## beta-NaFeO2-type MgSiN$_{2}$
an optimally tuned hybrid (PBE-based) results
computed difference between the minimum direct gap and the fundamental gap with the optimally tuned hybrid functional: 0.46 eV
tuned fraction of short-range exact exchange: 28.7 %
WF spread Ω for the orbital used to tune the hybrid: 1.31 Å²